First-principles data

| crystal | system | method | remark | result |
|---|---|---|---|---|
| clean TiN (100) facet | tetrakis(tert-butoxo)hafnium adsorbed, 1.78 nm² surface unit cell | transition-state theory on r2SCAN+rVV10 | not checked against measurements | Arrhenius activation energy of molecular desorption (250 °C) 3.66 eV; log10 of the prefactor of molecular desorption in s⁻¹ (250 °C) 25.3; log10 of the rate constant of molecular desorption in s⁻¹ (150 °C) -18.3; log10 of the rate constant of molecular desorption in s⁻¹ (250 °C) -10.0; log10 of the rate constant of molecular desorption in s⁻¹ (350 °C) -4.3; log10 of the rate constant of molecular desorption in s⁻¹ (450 °C) -0.3 |
| bare tungsten(110) | MoCl5 adsorbed on a full inhibitor layer of butylsilane (bound by SiH3(nBu) → SiC4H11* + ½ H2; 4.7 per nm²), 1.48 nm² surface unit cell | transition-state theory on optB88-vdW//r2SCAN+rVV10 | not checked against measurements; the adsorbed precursor is ionized, so this holds only at about one per cell; with estimated vibrations | Arrhenius activation energy of molecular desorption (400 °C) 1.22 eV; log10 of the rate constant of molecular desorption in s⁻¹ (250 °C) 5.1; log10 of the rate constant of molecular desorption in s⁻¹ (400 °C) 7.7; log10 of the rate constant of molecular desorption in s⁻¹ (550 °C) 9.4 |
| a-HfO₂ (6.7 OH/nm²) | tris(cyclopentadienyl)lanthanum adsorbed on a full inhibitor layer of butanethiol (bound by BuSH + OH* → C4H9S* + H2O; 3.3 per nm²), 1.19 nm² surface unit cell | transition-state theory on ωB97M-V//r2SCAN+rVV10 | not checked against measurements; one patch of a glass that a learned potential made; with estimated vibrations | Arrhenius activation energy of molecular desorption (250 °C) 1.48 eV; log10 of the rate constant of molecular desorption in s⁻¹ (150 °C) 1.4; log10 of the rate constant of molecular desorption in s⁻¹ (250 °C) 4.8; log10 of the rate constant of molecular desorption in s⁻¹ (350 °C) 7.1 |
| a-SiO₂ (4.1 OH/nm²) | tricarbonyl(trimethylenemethane)ruthenium adsorbed on a full inhibitor layer of 1,3-diisopropylimidazol-2-ylidene (bound by IiPr + H* → C9H17N2*; 0.7 per nm²), 1.45 nm² surface unit cell | transition-state theory on ωB97M-V//r2SCAN+rVV10 | not checked against measurements; one patch of a glass that a learned potential made; the slab has a lower form; with estimated vibrations | Arrhenius activation energy of molecular desorption (250 °C) 0.60 eV; log10 of the rate constant of molecular desorption in s⁻¹ (150 °C) 10.4; log10 of the rate constant of molecular desorption in s⁻¹ (250 °C) 11.8; log10 of the rate constant of molecular desorption in s⁻¹ (350 °C) 12.7 |